crystal, space group, case, theory, result
BN (boron nitride), -, two-dimensional crystal, GGA-PBE, electron affinity 1.18 eV
TiSnS4, "P3m1, #156", -, MACE-MPA-0+D3(BJ) (machine-learned potential), lowest optical phonon at the zone centre (negative if imaginary) 32.36 cm⁻¹